Crystal  Method  Stretched Hf-C bond length in the TS geometry (bond breaking) [Å]  TS imaginary mode frequency with a frozen slab (absolute value) [1/cm]  net Bader charge on the adsorbate in the activated complex [e]  Zero-point vibrational energy correction to the forward reaction barrier [eV]
the reaction Hf(MeCp)(CH3)* → Hf(MeCp)* + CH3* on Si-terminated HfSi(210) (axes b < c < a)  rev-vdW-DF2  3.91  127  -0.01  -0.03